formula; symmetry; system; functional; remark; result
α-quartz SiO2(0001) surface with 9.7 geminal OH groups per nm²; -; "etch step (*O)Si(OH)3 + HF(g) → *OH + SiF(OH)3(g) (HF breaking the last Si-O back bond; once the site has reacted with 1 H2O), 1.44 nm² cell"; transition-state theory on HSE06-D3(BJ)//r²SCAN+rVV10; r2SCAN+rVV10 missed its lab check on barriers; "base-10 logarithm of the reaction rate in s⁻¹ per unoccupied site, starting from the gaseous reactant at 1 Torr and 25 °C -14.1; base-10 logarithm of the reaction rate in s⁻¹ per unoccupied site, starting from the gaseous reactant at 1 Torr and 250 °C -7.1; base-10 logarithm of the reaction rate in s⁻¹ per unoccupied site, starting from the gaseous reactant at 1 Torr and 600 °C -3.4; log10(k/s⁻¹) for barrier crossing from the adsorbed state at 25 °C -8.4; log10(k/s⁻¹) for barrier crossing from the adsorbed state at 250 °C 0.2"
Ru(0001) with one hcp-bound O atom per four top-layer Ru atoms (2×2 periodicity); -; "surface Ru atom (bonded to H and 9 Ru; 1.2 Å below the adsorbate-free surface's top heavy atom; one of 2 alike) beside intact adsorbed SiMe3(NHSiMe3), coverage 0.99 per nm²"; PBEsol ΔSCF on r²SCAN+rVV10 geometries; its lab check passed, but had no case like this; "ruthenium 3d5/2 electron binding energy below the Fermi level after calibration against a single experimental peak 279.63 eV; ΔBE(Ru 3d5/2) vs. the substrate peak -0.36 eV"
one rhenium atom on an unsupported 1H-MoS2 monolayer with two neighbouring sulfur vacancies on the upper side; -; -; r²SCAN+rVV10; this method missed its lab check; "relative energy of the pass-through transition state (zero: Re atom in its bulk) 6.20 eV; energy at the top of the pass-through path measured from the adatom state on the pristine monolayer -0.07 eV"
Al2La; Fd-3m; La vacancy; RPBE; the same calculation in r2SCAN missed its lab check on diffusion in compounds; E_f,eff (300 °C, stoichiometric composition) 1.25 eV